Simulation summary

Crystal	Space group	Method	Remark	Energy of mixing from Co2Pd4Ni5 and Fe2Pd4Ni5 in the C2/m structure [meV/atom]
monoclinic CoFeNi5Pd4	Cm, #8	optPBE-vdW	doubtful: it includes the strain energy of another functional's geometry	-3.524